{"compound": "monoclinic Pd8Sn3", "space_group": "C2/m", "system": "[100] axis strained by +4.5%, remaining dimensions unchanged", "method": "r2SCAN+D3(BJ)-ATM", "remark": "doubtful: the average over energy may be far from the value at the Fermi level itself, and can even change the other way", "density of states within about 0.4 eV of the Fermi energy [states/eV per atom]": 0.426}
{"compound": "orthorhombic HfTiTa2Si4", "space_group": "Pmmm", "method": "optB88-vdW", "calculated E_gap [eV]": 0.00}